First-principles data

When the point defect Zn_C in diamond (carbon) (overall spin moment 3 μB when the defect charge is +1, 2 μB when it is 0) is calculated with DD-r²SCAN (remark: the spin is unsure), the configuration-coordinate difference ΔQ between the q = +1 and q = 0 equilibrium geometries is 0.60 amu^½ Å and the maximum atomic displacement between charge states +1 and 0 is 0.05 Å. We ran LDA on a periodic stack of TiO2 and HfO2 (101) layers sharing one rutile lattice (alternating blocks of 3 and 1 cation layers, unstressed cell, P21/c, crystallographic axes of ideal rutile) (remark: not checked against measurements; the rutile cell can't hold a distortion that may lower it) and found that its a-axis lattice constant is 4.602 Å, its cell parameter along the b axis is 4.623 Å, its lattice constant c is 2.991 Å, its V/f.u. is 31.82 Å^3 and its maximum angular distortion of the unit cell from 90° is 0.1 degrees. When the reaction Ru(CH2CHCHCH2)(PhEt)* → Ru(cyclo[C(CH2CH2)CHCHCHCHCH])(CH2CHCHCH2)* + H* on Ru(10-15) precovered with 5.9 CO per nm² (1.69 nm² cell, PhEt: ethylbenzene) is calculated with r²SCAN+rVV10//rev-vdW-DF2 (remark: the same calculation in rev-vdW-DF2 missed its lab check on clean surfaces' barriers; an adsorbed state may be short-lived), the activation energy from the adsorbed reactant is 1.07 eV. We ran PBE0-D3(BJ)//ωB97X-D3(BJ) on the product complex of the gas-phase protolysis Ru(CH3)Cp(CO)2 + HI → Ru(CH3)I(CO)2 + CpH (singlet) (remark: not checked against measurements) and found that its 298 K enthalpy referenced to the isolated reactants is 2.1 kJ/mol. We ran r²SCAN+rVV10 on an O atom (in C3NiO3; bonded to C; one of 3 alike) of the adsorbed product of the step Ni(CO)4 → Ni(CO)3* + CO* on uncovered (111) face of copper (areal coverage of 1.14 per square nanometer) (remark: the product may have lower forms) and found that its r(O-C) is 1.14 Å and its height relative to the topmost heavy atom of the surface before adsorption is 3.2 Å. When the reaction Y-O + NH3 → Y-NH2 + H-O of one molecule with one Y-O bond in non-crystalline Y2O3 (prior to the molecule's arrival, at one 2.19 Å Y–O bond chosen for a low transition state, attacked Y bonded to 6 O, leaving O bonded to 3 Y at 113° and 124° to it) is calculated with r²SCAN+rVV10 (remark: a learned potential made the glass), the Bader charge on Y at the site of attack is 2.19 e and the Bader charge of the leaving oxygen is -1.46 e. We ran optB86b-vdW on r²SCAN geometries on dissolved Ag in tetragonal iridium oxide [P4_2/mnm] (chemical-potential range limited by precipitation of the pure elements or by vacancies forming spontaneously, without other compounds as competing phases) (remark: the same calculation in r2SCAN missed its lab check; this route is in doubt) and found that its activation energy for Ir-vacancy-mediated diffusion at equilibrium under Ir-rich conditions, referenced to the most stable site is 7.38 eV and its O-rich equilibrium activation enthalpy of diffusion via V_Ir, with its most stable site as the zero of energy is 4.55 eV. When 2H-MoTe2 (P63/mmc) with O on 6.25% of the Te sites (1.6×10²¹ cm⁻³) (bulk layered crystal, periodic array of neutral dopants, at the undoped r2SCAN+rVV10 lattice, no spin-orbit coupling) is calculated with HSE06 on r²SCAN+rVV10 geometries (remark: not checked against measurements), the v_doped/v_undoped (conduction band velocity, supercell folding corrected, at the filling level for one electron per dopant) is 0.68, the retained spectral weight (unfolded conduction band, at the level for 1 electron/dopant) is 70 %, the O character of the conduction band at the Fermi level corresponding to one electron per dopant is 1.4 % and the contribution of the replaced host atom to the conduction band before doping, at the Fermi level for one electron per dopant is 1.4 %. We ran r²SCAN+rVV10//rev-vdW-DF2 on the reaction Ni(cyclo[CCHCHCHCH])(CH2CHCH2)* → Ni(CH2CHCH2)* + cyclo[CCHCHCHCH]* on Al-terminated Ni2Al3(10-11) (remark: the same calculation in rev-vdW-DF2 missed its lab check; an adsorbate's ring lies on the surface, and has nearly left its metal) and found that its activation energy from the adsorbed reactant is 0.52 eV. We ran RPBE on rescaled r²SCAN geometries on a free-standing 1.07 nm diameter [0001] nanowire of hexagonal titanium [P6_3/mmc] (24 atoms/cell) (remark: functionals differ widely on its moments) and found that its largest atomic moment, m_max is 0.00 μB. We ran HSE06 on the In_Hf–Mg_Hf center in baddeleyite-type hafnium oxide (energetically preferred configuration in each charge state) (remark: the pair may not be bound; not checked against measurements) and found that its relaxation volume ΔV_rel of the -3 charge state, Fermi energy at the valence band edge is 6.1 Å^3, its V_rel (q = -3, EF = CBM) is 6.0 Å^3, its rate of change of the formation energy with equibiaxial tensile strain in (001), charge -3, Fermi level at the top of the valence band is -154 meV/% and its ∂E_form/∂ε for [100] uniaxial loading with free lateral relaxation, tensile strain positive, charge -3, Fermi energy at the VBM is -146 meV/%. When a Ga atom (in ClGa; bonded to Cl) of reacted GaCl3 (split into ClGa (on Ti) and 2 × Cl (on Ti)) on pristine TiN(100) (areal coverage of 0.86 per square nanometer) is calculated with r²SCAN on r²SCAN+rVV10 geometries (remark: other products may be lower), the initial-state Bader charge of Ga (no core hole) is 0.69 e, the Bader charge on Ga in the core-hole state, including the charge of the hole is 0.90 e and the increase in the adsorbate's Bader electron population with the core hole (an overestimate of the charge transfer) is 0.66. We ran r²SCAN with half a core hole on an O atom (neighbours Ga at 1.88 Å (which has 4 O), Ga at 1.90 Å (5 O), In at 2.10 Å (5 O)) in a-InGaZnO4 (cooling rate 3 K/ps) (non-defective cell, melt-quench realization 5, spectrum broadened by 1 eV, photon energies calibrated using the experimental ZnO peak) (remark: such values missed their lab check; a learned potential made the glass) and found that its X-ray absorption onset E_onset at the O K edge (0.25 Mb criterion) is 531.90 eV, its O K-edge XAS centroid (528–548 eV) is 539.08 eV, its energy of the 1st of 2 peaks in the oxygen K-edge X-ray absorption spectrum is 535.5 eV and its absorption peak position E_peak at the O K edge (peak 2 of 2) is 537.9 eV. We ran r²SCAN+rVV10 on the reaction Al* + F* + Hacnac(g) → Al(acnac)* + HF(g) (acnac = 4-iminopent-2-en-2-olate) at the added Al atom (originally bonded to 5 F) on α-AlF3(01-12) plus one AlF3 unit (surface unit cell of 1.92 nm²) (remark: not checked against measurements; a state may be metastable) and found that its ligand uptake energy (negative = exothermic) is -0.50 eV. When the gas-phase dissociative electron attachment e⁻ + NbCl4(NHtBu) → NbCl3(NHtBu)⁻ + Cl is calculated with ωB97M-V//ωB97X-D3(BJ) (remark: not checked against measurements), the thermochemical onset at 0 K is 1.00 eV. When the band of the Si-O stretch of O bonded to Hf and Si (mixed with the Hf-O stretch of O bonded to Hf and Si; one mode per cell) at the reacting site before the step O-HfBr3* + H → O-HfBr2* + HBr (earlier: HfBr4 binds at O-H and loses Br as HBr) on hydroxylated α-cristobalite SiO2(101) (single silanols, 4.9 OH/nm²) (1.6 nm² supercell) is calculated with PBEsol (remark: such values missed their lab check in r2SCAN+rVV10), the harmonic frequency is 1004 cm^-1.